Simulation summary

Q: What does r²SCAN give for W<sub>2</sub>Ga<sub>5</sub> (P4/mbm, No. 127)?
A: The net moment is 0.0 μB/atom.

Q: What does r²SCAN give for Pb<sub>5</sub>Sb<sub>3</sub>O<sub>12</sub>F (P6<sub>3</sub>/m, No. 176)?
A: The density is 7.33 g/cm³, the energy above competing phases is 173 meV/atom and the cohesive energy is 4.08 eV/atom.

Task: estimate the r²SCAN result for the Al<sub>2</sub>HfO<sub>5</sub> (011) surface (Cmcm, No. 63).
Answer: ionization energy 6.8 eV

Q: What does r²SCAN give for the (001) surface of Y5Ni2Bi (I4/mcm) (no spin)?
A: The work function is 3.8 eV.

Task: estimate the r²SCAN result for Tb<sub>3</sub>Pt<sub>2</sub>In<sub>3</sub> (P-62m, No. 189).
Answer: shear modulus 38 GPa and Young's modulus 100 GPa

Q: What does HSE06 give for AlSb<sub>24</sub>As<sub>7</sub>S<sub>48</sub> (Cm, No. 8)?
A: The theoretical band gap with spin-orbit coupling is 1.94 eV.

Task: estimate the r²SCAN result for La<sub>8</sub>Zn<sub>7</sub>C<sub>8</sub>Sb (Cm, No. 8).
Answer: energy of formation -0.4 eV/atom

Task: estimate the r²SCAN result for Lu<sub>7</sub>Pt<sub>3</sub> (P6<sub>3</sub>mc, No. 186).
Answer: largest atomic moment 0.15 μB, magnetisation 0.08 T and size of the spin polarisation at Fermi level 35 %

Q: What does r²SCAN give for the Cs<sub>8</sub>Hg<sub>7</sub>TiH<sub>8</sub>F<sub>48</sub> (111) surface (Cm, No. 8)?
A: The surface energy is 0.1 J/m2.

Task: estimate the r²SCAN result for the CaCu5-type YCu<sub>5</sub> (11-20) surface (P6/mmm, No. 191).
Answer: surface energy 1.6 J/m2

Task: estimate the the study of a defect (r2SCAN, against HSE06's band edges) result for chlorine in an interstitial position in Ir<sub>3</sub>Si<sub>5</sub> (P2<sub>1</sub>/c, No. 14).
Answer: defect's formation energy in mid-gap, under the growth that favours it 5.91 eV and interstitial's formation energy in mid-gap, from its element 4.20 eV

Task: estimate the r2SCAN+rVV10 result for a neutral zinc vacancy in CdZnTe<sub>2</sub> (I-42d, No. 122).
Answer: change of the net moment by a vacancy 0.00 μB